We ran DFT-r2SCAN on the (100) surface of orthorhombic ZnSiN2 (space group Pna21) and found that its ionization potential (IP) is 5.64 eV.

When inverse spinel NiFe2O4 (space group Imma) is calculated with DFT-r2SCAN, the largest atomic magnetic moment is 3.82 μB, the spontaneous magnetization is 0.33 T and the energy advantage of parallel spin alignment over the best alternative arrangement is -299 meV per magnetic atom. Experimentally, NiFe2O4 (inverse spinel, Fd-3m) has an ordered moment of 4.86 μB (for Fe, tetrahedral A site, neutron diffraction). Experimentally, NiFe2O4 (spinel, Fd-3m) has a saturation magnetisation of 0.34 T (saturation).

When hexagonal ZrCoGa (space group No. 189) is calculated with r2SCAN+DMFT at 600 K with a fixed double counting, the relative change in ρ at one-tenth of the assumed scattering rate is 83 %.

When wolframite indium orthoniobate (temperature: 300) is calculated with DFT-HSE06, the κ_L,c (300 K, BTE, HSE06) is 11.63 W/mK.

We ran full matrix elements in PBEsol, on HSE06's bands on CuGa3P2Se2 (space group P-4m2) and found that its electron mobility calculated with full electron–phonon matrix elements is 1800 cm²/(V s).

We ran DFT-HSE06 on orthorhombic Ca2AlCrO5 (space group No. 46) and found that its calculated smallest valence-to-conduction band separation at the same k-point is 4.51 eV.

When Sm2O2(CN2) (space group P-3m1) is calculated with DFT-r2SCAN, the r2SCAN-BTE phonon thermal conductivity at 300 K, maximised over all directions is 10.77 W/mK.

When CaMg14MnO16 (space group P4/mmm) is calculated with r2SCAN+U, the phonon mean free path at 50% cumulative lattice thermal conductivity at 300 K (BTE, r2SCAN+U) is 131.0 nm and the 4-phonon to total scattering rate ratio τ_4ph⁻¹/τ_tot⁻¹ for heat-carrying modes (phonon BTE, r2SCAN+U, 300 K) is 4.7 %.

We ran r2SCAN+rVV10 on tetragonal Ba4Bi2O (space group No. 107) and found that its E_form is -1.73 eV per atom.

We ran DFT-r2SCAN on Y2Bi2O (space group C2/m) and found that its hyperbolic bandwidth is 0.16 eV, its CIELAB chroma C*_ab is 2, its CIE 1976 lightness (L*) is 70.2, its a* value is -2, its b* is 0.0 and its minimum plasma energy over polarizations is 1.08 eV.

We ran r2SCAN's bands fitted to HSE06's (with spin-orbit coupling) on tetragonal Ag2MgGeTe4 (space group No. 82) (temperature: 600, bands: hse06, carriers: electrons, doping: 19) and found that its HSE06+SOC band gap of the bands used is 0.93 eV.

We ran DFT-r2SCAN on dolomite (calcium magnesium dicarbonate) and found that its r2SCAN-BTE phonon thermal conductivity at 300 K, maximised over all directions is 7.66 W/mK.

We ran DFT-r2SCAN on zircon-type LuVO4 (space group I41/amd) and found that its r2SCAN-BTE phonon thermal conductivity at 300 K, maximised over all directions is 7.71 W/mK.

We ran Meep, on r2SCAN on hexagonal W2Co3P (space group No. 194) and found that its WGP extinction ratio at λ = 365 nm is 41.6 dB and its WGP transmittance T at λ = 365 nm is 63 %.

We ran DFT-r2SCAN on the (201) surface of Nb2V2C3 (space group C2/m) and found that its surface energy γ is 2.31 J m-2.

When rhombohedral CdGaAsS (space group No. 160) is calculated with HSE06+D3, the calculated band gap is 1.60 eV.

When ZnAlAsS (space group Pmn21) is calculated with r2SCANh, the static dielectric constant is 9.4.

We ran DFT-r2SCAN on tetragonal ZrMoAl6 (space group No. 123) and found that its volumetric mass density is 4.52 g/cm³, its energy relative to competing phases is 27 meV/atom, its cohesive energy is 4.52 eV per atom and its D(E_F) is 0.29 per eV per atom.

We ran phonons alone in PBEsol, with the spins held in order, at 300 K on monoclinic Co7Pt3 (space group No. 12) and found that its electronic mean free path ℓ (300 K, phonon scattering only) is 31.0 nm and its ρ_ph(300 K) is 5.45 uOhm cm.

We ran r2SCAN, with independent particles on cubic Nd4OsIn (space group No. 216) and found that its film extinction coefficient at 193 nm is 2.08, its film n at 193 nm is 0.89 and its thickness for OD 3 at 193 nm is 55 nm.

We ran DFT-r2SCAN on monoclinic RbAgPS3 (space group No. 12) and found that its E_form is -0.71 eV per atom.

We ran DFT-r2SCAN on the (010) surface of MgZn3O4 (space group Pmn21) and found that its surface energy γ is 1.14 J m-2.

When GdFeO3-type BiRhO3 is calculated with DFT-r2SCAN, the bulk modulus is 194 GPa.

We ran phonons at Γ and the response to a field (r2SCAN+rVV10) on tetragonal Cu2InAlSe4 (space group No. 82) and found that its static dielectric constant used in AMSET is 10.8 and its effective polar-optical-phonon (POP) energy is 28 meV.